First-principles data

HfSiO4 [I41/amd], B on Si's site, charge +1, spin 1, about C2v symmetry, nucleus: O with 1 B at 1.41 Å and 2 Hf at 2.17 to 2.28 Å, 2.46 Å from the atom with the most spin, mean of 2 alike by r2SCAN on HSE06 geometries (remark: a lower, rearranged state exists) -> ¹⁷O quadrupolar coupling constant CQ -3.43 MHz, integrated spin magnetization in the atom's Voronoi volume 0.142 electrons
monoclinic HfO2 [P21/c], In on Hf's site next to a vacancy of O, charge +2, spin 1/2, on the O site with 3 Hf at a mean 2.08 Å, about C1 symmetry, nucleus: O with 2 Hf at 2.03 to 2.16 Å and 1 In at 2.12 Å, 2.67 Å from the atom with the most spin by r2SCAN on HSE06 geometries -> ¹⁷O quadrupolar coupling constant CQ -2.85 MHz, integrated spin magnetization in the atom's Voronoi volume 0.083 electrons
HfZrO₄ [#7], substitutional titanium on the hafnium site (Ti_Hf), polar orthorhombic phase, Hf and Zr in alternate (001) planes, charge +2, spin 1, about C1 symmetry, nucleus: O with 2 Zr at 2.02 to 2.26 Å and 1 Hf at 2.12 Å, 2.68 Å from the atom with the most spin by r2SCAN on HSE06 geometries (remark: a lower, rearranged state exists) -> ¹⁷O quadrupolar coupling constant CQ 1.70 MHz, integrated spin magnetization in the atom's Voronoi volume 0.073 electrons
low quartz (SiO₂), substitutional nitrogen on the oxygen site (N_O), charge +1, spin 1, about C1 symmetry, nucleus: O with 2 Si at 1.58 to 1.64 Å, 2.69 Å from the atom with the most spin by r2SCAN on HSE06 geometries (remark: HSE06, which gave the structure, may spread the hole too far) -> ¹⁷O quadrupolar coupling constant CQ -5.01 MHz, integrated spin magnetization in the atom's Voronoi volume 0.036 electrons
α-Al₂O₃ [#167], interstitial iron atom (Feᵢ), charge 0, spin 1, about S6 symmetry, nucleus: O with 4 Al at 1.85 to 2.05 Å and 1 Fe at 2.13 Å, 2.13 Å from the atom with the most spin, mean of 6 alike by DD-PBE0 on HSE06 geometries (remark: the sign means little, as η is near 1) -> ¹⁷O quadrupolar coupling constant CQ 1.40 MHz
sinoite (Si₂N₂O), nitrogen vacancy defect paired with an oxygen antisite on the nitrogen site (v_N–O_N), charge -1, spin 1/2, about C1 symmetry, nucleus: O with 2 Si at 1.63 to 1.65 Å, part of the defect, 2.59 Å from the atom with the most spin by r2SCAN on HSE06 geometries -> ¹⁷O quadrupolar coupling constant CQ -4.93 MHz, integrated spin magnetization in the atom's Voronoi volume 0.024 electrons
bixbyite In₂O₃ [#206], substitutional scandium on the indium site (Sc_In), charge +1, spin 1/2, on the In site with 6 O at a mean 2.19 Å, about C1 symmetry, nucleus: O with 4 In at 2.12 to 2.30 Å, 2.74 Å from the atom with the most spin by r2SCAN on HSE06 geometries -> ¹⁷O quadrupolar coupling constant CQ -1.66 MHz, integrated spin magnetization in the atom's Voronoi volume 0.125 electrons
monoclinic ZrO₂ [#14], oxygen vacancy defect (v_O), charge +1, spin 1/2, on the O site with 3 Zr at a mean 2.09 Å, about C1 symmetry, nucleus: O with 4 Zr at 2.13 to 2.31 Å, 6.09 Å from the atom with the most spin by r2SCAN on HSE06 geometries -> ¹⁷O quadrupolar coupling constant CQ -0.96 MHz, integrated spin magnetization in the atom's Voronoi volume 0.011 electrons
MgO [Fm-3m], N on O's site, charge +2, spin 1/2, about C2v symmetry, nucleus: O with 6 Mg at 2.10 to 2.16 Å, 2.72 Å from the atom with the most spin, mean of 4 alike by DD-PBE0 on HSE06 geometries (remark: this charge is never the stable one; the sign means little, as η is near 1) -> ¹⁷O quadrupolar coupling constant CQ 0.81 MHz
β-Ga₂O₃, oxygen vacancy defect paired with substitutional magnesium on the gallium site (v_O–Mg_Ga), charge 0, spin 1/2, on the O site with 3 Ga at a mean 1.91 Å and the Ga site with 6 O at a mean 2.00 Å, about C1 symmetry, nucleus: O with 3 Ga at 1.84 to 1.95 Å, 1.84 Å from the atom with the most spin by r2SCAN on HSE06 geometries (remark: this charge is never the stable one) -> ¹⁷O quadrupolar coupling constant CQ 6.59 MHz, integrated spin magnetization in the atom's Voronoi volume 0.063 electrons
InGaZnO4 [P2/m], Os on Ga's site, Ga and Zn ordered in rows, charge +2, spin 1/2, about Cs symmetry, nucleus: O with 1 Os at 1.82 Å, 1 Ga at 2.01 Å and 1 Zn at 2.15 Å, 1.82 Å from the atom with the most spin, mean of 2 alike by r2SCAN on HSE06 geometries -> ¹⁷O quadrupolar coupling constant CQ 6.84 MHz, integrated spin magnetization in the atom's Voronoi volume 0.111 electrons
cubic Y₂O₃, substitutional fluorine on the oxygen site (F_O), charge 0, spin 1/2, about C1 symmetry, nucleus: O with 4 Y at 2.21 to 2.29 Å, 2.21 Å from the atom with the most spin by r2SCAN on HSE06 geometries (remark: this charge is never the stable one) -> ¹⁷O quadrupolar coupling constant CQ 0.85 MHz, integrated spin magnetization in the atom's Voronoi volume 0.059 electrons
ZnO, substitutional cobalt on the zinc site (Co_Zn), charge 0, spin 3/2, about C3v symmetry, nucleus: O with 3 Zn at 1.97 Å and 1 Co at 1.99 Å, 1.99 Å from the atom with the most spin, mean of 4 alike by r2SCAN on HSE06 geometries -> ¹⁷O quadrupolar coupling constant CQ 0.30 MHz, integrated spin magnetization in the atom's Voronoi volume 0.074 electrons
Si, interstitial oxygen atom paired with platinum on a lattice site (Oᵢ–Pt_Si), charge +1, spin 1/2, about Cs symmetry, nucleus: O with 2 Si at 1.61 to 1.62 Å, part of the defect, 2.99 Å from the atom with the most spin by r2SCAN on HSE06 geometries (remark: probably depends on the cell's size) -> ¹⁷O quadrupolar coupling constant CQ -4.96 MHz, integrated spin magnetization in the atom's Voronoi volume 0.007 electrons